Calculated properties

According to r²SCAN+rVV10, monoclinic Sc5Zr4N10 (space group C2/m) has a ΔEf of -2.07 eV atom⁻¹. According to r2SCAN meta-GGA, La3Cu3P4 (space group R-3m) has a ΔEf of -1.11 eV atom⁻¹. At the r²SCAN+rVV10 level, CsGa3Th3Te3 (space group C2/m) shows a ΔEf of -1.13 eV atom⁻¹. According to HSE06 hybrid DFT, triclinic BaHf3V8O24 (space group P-1) has a ΔEf of -2.85 eV atom⁻¹. According to r2SCAN meta-GGA, monoclinic Ba2Sr2Hf3Nb4O15 (space group P21/c) has a ΔEf of -3.24 eV atom⁻¹. According to r²SCAN+rVV10, orthorhombic CaBi2O(BO3)2 (space group Pnma) has a ΔEf of -2.31 eV atom⁻¹. At the r2SCAN meta-GGA level, hexagonal YZrRe3Ir (space group P63mc) shows a ΔEf of -0.47 eV atom⁻¹. At the HSE06 hybrid DFT level, triclinic PbMn3InAl7Te16 (space group P1) shows a ΔEf of -0.57 eV atom⁻¹.